Compound, Symmetry, System, Theory, Calculated electronic band gap [eV]
TaCo5Cu2, I4/mmm, -, r2SCAN, 0.00
Ba2Mg6Sn3, P-62m, -, HISS, 0.00
Mg2TiSiN4, Pmn21, -, DD-RSH-CAM, 4.80
Rb₂LiCrI₆, "P3̄m1, #164", -, PBEsol, 1.06
Hg₃STe₂, "Cmc2₁, #36", "(100) facet, thickness t = 13.4 Å", HSE03, 1.00
RhPd, "P3m1, #156", -, N12-SX, 0.00
Nb₁₁W, "Immm, #71", "(001) facet, thickness t = 14.7 Å", HSE06, 0.00
FePtNi, "C2, #5", -, vdW-DF-cx, 0.00
WRh₈, "I4/mmm, #139", "(100) facet, thickness t = 8.1 Å", LDA, 0.00
Na₃BaSr₂AsSb₂, "Amm2, #38", -, HSE06, 1.56
CdMgO2, P1, -, WC, 0.89
ordered Ga₀.₂₅Al₀.₇₅As₀.₂₅Sb₀.₇₅, "P3m1, #156", "(112̄0) facet, thickness t = 10.7 Å", HSE06, 1.61
TiCu2, Cmcm, "(100) surface, 11.8 Å film", HISS, 0.00
CoPt₂, "I4₁/amd, #141", -, PBEsol, 0.00
ScGe₃, "Cmcm, #63", "(001) facet, thickness t = 5.7 Å", PBEsol, 0.00
Mg₂Nb₂O₇, "C2/m, #12", "(110) facet, thickness t = 15.5 Å", HSE06, 4.65